{"compound": "Sc9ZrAl2", "space_group": "P4/mmm, no. 123", "system": "point defect Zr_{Sc}^{0} (site 3 of 4), calculated in a cell of 24 atoms", "method": "DFT-PBEsol", "D(E) averaged from about 0.4 eV below to about 0.4 eV above E_F [states/eV per atom]": 1.251}